Simulation summary

[In(C₆H₅O₇)(OH)(H₂O)₂]- (solvent: water) (distorted octahedral, singlet, ligand bound by 1 alcohol OH and 2 carboxyl O, protonated at coordinated alcohol O; ligand, in any protonation state: citrate) was studied in ωB97M-V/SMD//B3LYP-D4 with no outer waters, where its smallest Wiberg bond index for carboxy O atoms bound to In equals 0.34, its highest Wiberg bond index for coordination of the ligand's carboxyl oxygen to indium equals 0.36, its Wiberg bond order from In to the ligand's alcohol OH equals 0.28, its Wiberg index W_In–OH equals 0.61 and its Wiberg bond order between In and coordinated water equals 0.26.